Computed values

In3 Pd7(110) surface in C2/m, #12, 7.8 Å film by r2SCAN meta-GGA → γ_surf 1.47 J/m²